DFT results

[LC-ωPBE-D3(BJ)/SMD//B3LYP-D4] oxidation by aqueous HO2⁻ of the Si–H bond in silicon modeled as a Si(SiH3)3–H cluster, 3 additional explicit water molecules, 1 M etchant, stepwise oxidation (remark: this method missed its lab check): ΔGRC relative to isolated reactants (T = 25 °C) = 24.8 kJ/mol, G_rel of the 1st TS (forming Si–O bond, 25 °C, zero at separated reactants) = 42.3 kJ/mol, relative Gibbs energy of the intermediate adduct (25 °C, separated reactants taken as zero) = 33.6 kJ/mol, second transition-state free energy at 25 °C for oxygen–hydrogen bond formation with hydrogen transfer and cleavage of the Si–H and O–O bonds, referenced to infinitely separated reactants = 115.6 kJ/mol, ΔGPC relative to isolated reactants (T = 25 °C) = -405.8 kJ/mol
[rev-vdW-DF2] β-Si3N4(0001) with surface densities of 6.0 nm⁻² for NH2 and 6.0 nm⁻² for NH, band of the wag of NH2 bonded to Hf and Si (the 3rd highest in wavenumber of 3 such; one mode per cell) at the reacting site before the step N-HfCl3* + NH3 → N-HfCl2(NH2)* + HCl (earlier: HfCl4 binds at N-H and loses Cl as HCl), cell area 1.5 nm² (remark: such values missed their lab check in r2SCAN+rVV10; less sure, as it couples to atoms that were held): harmonic vibrational wavenumber ν̃ = 721 cm-1
[r²SCAN+rVV10] atomic H adsorbed on bare W(110), coverage 0.88 per nm²: adsorbate net charge from Bader analysis = -0.50 e, ΔΦ = -0.03 eV, size of the Hirshfeld-partitioned spin moment on the adsorbed species = 0.00 μB
[r²SCAN on r²SCAN+rVV10 geometries] pristine Cu2O(111), surface O atom (bonded to 3 Cu, and to Hf of the adsorbate; 0.3 Å above the adsorbate-free surface's top heavy atom; one of 2 alike) beside the adsorbed product of the step HfCl4 → HfCl3* + Cl*, surface concentration Γ = 0.81 nm⁻² (remark: another termination may be more stable; the surface is metastable, as it has a lower form; the product may have lower forms; less sure, as electrons probably drifted into a level that the hole pulls down): Bader charge on O in the core-hole state, including the charge of the hole = -0.75 e